First-principles data

When GeSiO4 (P-421m) (-0.8% biaxial strain in the (100) plane) is calculated with HSE06@PBE, the calculated smallest direct gap is 5.129 eV.
We ran PET-OMat-S (machine-learned potential) on Fe2 Ni5 Pt1 (Cmmm) and found that its bulk modulus is 167 GPa.
When IrAgCu2Co4 (P3m1) is calculated with MACE-MPA-0 (machine-learned potential), the lowest optical phonon at the zone centre (negative if imaginary) is 66.84 cm⁻¹.
When RuAlCo (Pmm2) is calculated with PET-OMat-S (machine-learned potential) (remark: not the ground state), the volume is 12.5 Å³/atom.
When Co2 O4 Pd1 Si1 (Fmm2) is calculated with GGA-PBEsol, the volume is 11.3 Å³/atom.
When I1 Na1 O2 (C2/c) is calculated with MGGAC, the onset of strong absorption (10 per μm) is 2.969 eV, the reflectance at 589 nm is 16.40 %, the refractive index at 589 nm is 2.358, the extinction coefficient at 589 nm is 0.072, the refractive index at 193 nm is 1.838 and the extinction coefficient at 193 nm is 0.862.
We ran GGA-PBEsol on Fe3 Pd4 (C2/m) and found that its lowest optical phonon at the zone centre (negative if imaginary) is 103.5 cm⁻¹.
We ran r²SCAN on Bi1 La2 O4 Te2 Y1 (Amm2) and found that its lowest optical phonon at the zone centre (negative if imaginary) is 59.34 cm⁻¹.
We ran PET-OMat-S (machine-learned potential) on TiCo7 (P-6m2) and found that its elastic constant C44 is 66.03 GPa, its Poisson's ratio (Hill average) is 0.304, its longitudinal speed of sound in a polycrystal is 5.566 km/s, its transverse speed of sound in a polycrystal is 2.954 km/s and its elastic Debye temperature is 439.4 K.
We ran r²SCAN on Ca1 O6 Pb2 Ti1 (F4̄3m) and found that its median energy of the optical transitions is 6.029 eV.
We ran GFN1-xTB (tight binding) on Be4CdTe5 (I-4m2) and found that its shear modulus (Hill average) is 40.73 GPa, its Young's modulus (Hill average) is 103.6 GPa, its elastic constant C11 is 144.2 GPa, its elastic constant C12 is 27.43 GPa, its elastic constant C13 is 54.58 GPa and its elastic constant C33 is 118.5 GPa.
We ran GGA-PBEsol on Ag2 Bi1 In1 Sn1 (C2/m) and found that its elastic Debye temperature is 132.2 K.
We ran r²SCAN+SOC on kotulskite (palladium monotelluride) (+2.25% shear, axes [11̄00] and [0001]) and found that its density of states within about 0.2 eV of the Fermi level is 0.492 states/eV per atom, its mean Fermi velocity is 5.503 10⁵ m/s, its energy relative to the unstrained cell is 0.513 meV/atom and its shear stress is 0.399 GPa.
We ran HLE17 on Ba1 O4 Sr1 (C2/m) (remark: doubtful) and found that its mean electron mass is 0.91 m_e.
We ran GGA-PBEsol on Co1 Rh1 (Pnma) and found that its density of states within about 0.2 eV of the Fermi level is 1.520 states/eV per atom, its spin polarisation near the Fermi level is 16.57 %, its shear modulus (Hill average) is 111.3 GPa, its Young's modulus (Hill average) is 288.9 GPa, its largest spin moment on one atom is 1.648 μB and its Poisson's ratio (Hill average) is 0.297.
We ran r²SCAN on YbPt (Pm-3m) (-1.2% biaxial strain in the (111) plane) (remark: doubtful) and found that its lattice constant a is 3.426 Å, its mean distance to the nearest neighbour is 2.951 Å, its shortest distance from Pt to its first shell of neighbours is 2.951 Å, its longest distance from Pt to its first shell of neighbours is 3.016 Å and its strain normal to the (111) plane is 1.238 %.
When Au8 Mg1 (I4/mmm) is calculated with LAK, the density of states within about 0.2 eV of the Fermi level is 0.301 states/eV per atom.
We ran TPSS on Ga1 Mg4 Sn5 (P4/mmm) (remark: doubtful: it includes the strain energy of another functional's geometry) and found that its energy of formation is -0.15 eV/atom.
We ran r²SCAN+D3(BJ)-ATM on Al1 N4 Ru1 Ti2 (P6̄m2) and found that its volume is 9.5 Å³/atom.
We ran MACE-MPA-0 (machine-learned potential) on Cd1 Cr1 Pt2 (P4/mmm) (-2.4% uniaxial deformation along [110]) and found that its volume is 15.9 Å³/atom.
When Ag1 I6 Na1 (P1̄) is calculated with GLLB-SC, the calculated smallest direct gap is 0.801 eV.
We ran r²SCAN+D3(BJ) on CaCdC2O6 (R-3) and found that its volume is 11.7 Å³/atom.
We ran GGA-PBEsol on Be1 Cd3 S2 Se2 (R3m) and found that its energy of formation is -0.61 eV/atom.
We ran PET-OMAD-S (machine-learned potential) on double perovskite Ba₂YSbO₆ (+4.5% shear, axes [110] and [001]) and found that its energy relative to the unstrained cell is 6.048 meV/atom and its shear stress is 3.035 GPa.